Calculations on the trigonal Ga3AlTe4 (0001) surface (P3m1, trigonal) with r²SCAN+rVV10 yield a surface energy of 0.12 J/m2. Calculations on the hexagonal CaAl3C2N (20-21) surface (P63/mmc, hexagonal) with r²SCAN (remark: may be polar) yield a surface energy of 1.63 J/m2. Calculations on the orthorhombic CsIrPtSiAs (0 0 1) surface (Imm2, orthorhombic) with r²SCAN yield a surface energy of 0.32 J/m2. With GGA-PBEsol, we obtain for the orthorhombic CaNiIr (1 0 1) surface (Imma, orthorhombic) (spin-paired calculation) a surface energy of 1.47 J/m2.